DFT results

compound & symmetry & system & method & remark & result \\
\hline
Rh & Fm-3m & in uniaxial strain normal to (110), lateral lattice held & DFT-r2SCAN & run without spin, though a magnetic state lies lower at the highest stress; past the first instability in r2SCAN & true tensile stress (at 12% tensile strain) 31.8 GPa; true tensile stress (at 15% tensile strain) 33.7 GPa; true tensile stress (at 18% tensile strain) 34.5 GPa; true tensile stress (at 21% tensile strain) 34.6 GPa; true tensile stress (at 24% tensile strain) 34.5 GPa; true tensile stress (at 27% tensile strain) 34.6 GPa \\
zirconium(IV) oxide (ZrO2) & Pca21, orthorhombic & polar orthorhombic structure, axes b < c < a, in tension along [100], other stresses relaxed & DFT-r2SCAN & - & true tensile stress (at 1% tensile strain) 2.85 GPa; true tensile stress (at 2.5% tensile strain) 6.56 GPa; true tensile stress (at 3.8% tensile strain) 8.88 GPa; true tensile stress (at 4.4% tensile strain) 9.52 GPa; true tensile stress (at 5% tensile strain) 9.79 GPa; true tensile stress (at 5.3% tensile strain) 9.61 GPa \\
copper (Cu) & Fm-3m, cubic & ordered alloy formed by replacing 1 out of every 16 Cu atoms with Bi, neutral Cu15Bi cell of symmetry Im-3m, in tension along [110], other stresses relaxed & DFT-PBEsol & - & true tensile stress (at 10% tensile strain) 2.72 GPa \\
GaN & P63mc & ordered alloy with Mg on 1 of 8 Ga sites, wurtzite structure, neutral Ga7MgN8 cell of symmetry P3m1, in tension along [0001], other stresses relaxed & RPBE & - & true tensile stress (at 13.8% tensile strain) 24.5 GPa; true tensile stress (at 15% tensile strain) 18.4 GPa \\